According to PBEsol on HSE06 geometries, a manganese substitutional on gallium next to interstitial nitrogen in GaN (gallium nitride) (charge +1, spin 2, about Cs symmetry, nucleus: Ga with 4 N at 1.90 to 2.01 Å, 3.44 Å from the atom with the most spin, mean of 2 alike) (remark: a state with opposed spins is lower; not HSE06's ground state) has a ⁶⁹Ga quadrupolar coupling constant C_Q of 49.0 MHz and a spin density integrated over the atom's Voronoi cell of 0.031 electrons.
According to r2SCAN on HSE06 geometries, Fe on Ga's site next to Zr on Ga's site in β-Ga2O3 [C2/m] (charge +1, spin 5/2, on the Ga site with 6 O at a mean 2.00 Å and the Ga site with 6 O at a mean 2.00 Å, about C1 symmetry, nucleus: Ga with 4 O at 1.83 to 1.86 Å, 3.29 Å from the atom with the most spin) has a ⁶⁹Ga quadrupolar coupling constant C_Q of 13.3 MHz and a spin density integrated over the atom's Voronoi cell of 0.007 electrons.